First-principles data

Crystal	Space group	Case	Functional	Remark	Ionization potential [eV]
high-temperature barium metasilicate	-	(001) surface, 12.4 Å thick film	r2SCAN meta-GGA	-	5.14
YHBrI	-	neutral vacant Br site (Va(Br)) in a sheet, 36-atom supercell	r2SCAN meta-GGA	doubtful	4.31
orthorhombic ordered Sr0.5Ca1.5Ge	Pmc21	(110) surface, 12.8 Å thick film	r2SCAN meta-GGA	-	2.47
ThNI	-	sheet	PBEsol+D3(BJ)+SOC	-	5.61
rhombohedral ordered Cd0.6Zn0.4S0.4Te0.6	R3m	(11-20) surface, 8.5 Å thick film	HSE12s	-	6.00
IrNiO4	-	(001)-oriented film, ca. 10 Å thick, in the ordered crystal's own setting, outermost O sites occupied by S	HSE06 hybrid DFT	doubtful: the cells may be in different spin or electronic states, so their differences needn't come from the stated change	6.15
tetragonal ordered HgS0.5Se0.5	I-42d	(110) surface, 10.6 Å thick film	r2SCAN+rVV10	-	5.60
orthorhombic gallium orthoarsenate	C2221	(110) surface, 5.0 Å thick film	LAK	-	8.79
Cu2ZnSiS3Se	Cm	(010) surface, 7.4 Å film	HSE06 hybrid DFT	-	6.44
monoclinic CdZn2Se3	Cc	(010) surface, 12.3 Å thick film	DFT-LDA	-	5.84
FeBi2F8	C2/m	(100) surface, 9.3 Å film	r2SCAN meta-GGA	-	2.96
Cs2OsO2F4	C2/m	(010) surface, 12.6 Å film	r2SCAN meta-GGA	-	5.06
La2Se3	R-3c	(0001) surface, 13.0 Å film	MS0	-	6.86
hexagonal BaAgP	P63/mmc	(11-20) surface, 8.9 Å thick film	r2SCAN+SOC	-	3.30
monoclinic Sr2SnI6	C2/m	ultrathin sheet, 2-layer stack	HSE06+D3	-	6.58
half-Heusler HoNiBi	-	(110) surface, 4.5 Å thick film	r2SCAN meta-GGA	-	3.45